At the binary-encounter-Bethe (BEB) theory on Hartree-Fock orbitals with an ωB97M-V threshold level, gaseous AsH2(tBu) (name: (tert-butyl)arsine) (remark: not checked against measurements) shows a peak total electron-impact ionization cross section of 15.2 Å² and an electron energy at the peak of the ionization cross section of 70 eV.

According to binary-encounter-Bethe (BEB) theory on Hartree-Fock orbitals with an ωB97M-V threshold, gaseous Pd(PF3) (name: (trifluorophosphine)palladium) (remark: not checked against measurements; Hartree-Fock's electronic state may differ from DFT's) has a peak total electron-impact ionization cross section of 11.0 Å² and an electron energy at the peak of the ionization cross section of 98 eV.

According to binary-encounter-Bethe (BEB) theory on Hartree-Fock orbitals with an ωB97M-V threshold, gaseous CrO2Cl (name: chlorodioxochromium) (remark: not checked against measurements; its ionization threshold is unsure; Hartree-Fock's electronic state may differ from DFT's) has a peak total electron-impact ionization cross section of 7.92 Å² and an electron energy at the peak of the ionization cross section of 92 eV.

According to binary-encounter-Bethe (BEB) theory on Hartree-Fock orbitals with an ωB97M-V threshold, gaseous Hf(GeH3)Cl3 (name: trichloro(germyl)hafnium) (remark: not checked against measurements; Hartree-Fock's electronic state may differ from DFT's) has a peak total electron-impact ionization cross section of 16.9 Å² and an electron energy at the peak of the ionization cross section of 68 eV.

At the binary-encounter-Bethe (BEB) theory on Hartree-Fock orbitals with an ωB97M-V threshold level, gaseous Zr(OEt)3 (name: triethoxozirconium) (remark: not checked against measurements; Hartree-Fock's electronic state may differ from DFT's) shows a peak total electron-impact ionization cross section of 25.0 Å² and an electron energy at the peak of the ionization cross section of 80 eV.

According to binary-encounter-Bethe (BEB) theory on Hartree-Fock orbitals with an ωB97M-V threshold, gaseous AlCl(SMe) (name: chloro(methanethiolato)aluminium) (remark: not checked against measurements) has a peak total electron-impact ionization cross section of 12.8 Å² and an electron energy at the peak of the ionization cross section of 62 eV.

According to binary-encounter-Bethe (BEB) theory on Hartree-Fock orbitals with an ωB97M-V threshold, gaseous NbCl5(CO) (name: carbonylpentachloroniobium) (remark: not checked against measurements; Hartree-Fock's electronic state may differ from DFT's) has a peak total electron-impact ionization cross section of 20.5 Å² and an electron energy at the peak of the ionization cross section of 76 eV.

According to binary-encounter-Bethe (BEB) theory on Hartree-Fock orbitals with an ωB97M-V threshold, gaseous Nb(NtBu)(NEt2) (name: (tert-butylimido)(diethylamido)niobium) (remark: not checked against measurements; Hartree-Fock's electronic state may differ from DFT's; a ground state's spin is unsure) has a peak total electron-impact ionization cross section of 30.9 Å² and an electron energy at the peak of the ionization cross section of 74 eV.

According to binary-encounter-Bethe (BEB) theory on Hartree-Fock orbitals with an ωB97M-V threshold, gaseous V(iPr)Cl3 (name: trichloro(isopropyl)vanadium) (remark: not checked against measurements; Hartree-Fock's electronic state may differ from DFT's) has a peak total electron-impact ionization cross section of 20.2 Å² and an electron energy at the peak of the ionization cross section of 74 eV.

At the binary-encounter-Bethe (BEB) theory on Hartree-Fock orbitals with an ωB97M-V threshold level, gaseous C6H5I (name: iodobenzene) (remark: not checked against measurements) shows a peak total electron-impact ionization cross section of 17.2 Å² and an electron energy at the peak of the ionization cross section of 68 eV.

According to binary-encounter-Bethe (BEB) theory on Hartree-Fock orbitals with an ωB97M-V threshold, gaseous ZrOF2 (name: difluorooxozirconium) (remark: not checked against measurements; Hartree-Fock's electronic state may differ from DFT's) has a peak total electron-impact ionization cross section of 7.29 Å² and an electron energy at the peak of the ionization cross section of 104 eV.

According to binary-encounter-Bethe (BEB) theory on Hartree-Fock orbitals with an ωB97M-V threshold, gaseous GaEt3 (name: triethylgallium (TEGa)) (remark: not checked against measurements) has a peak total electron-impact ionization cross section of 20.3 Å² and an electron energy at the peak of the ionization cross section of 73 eV.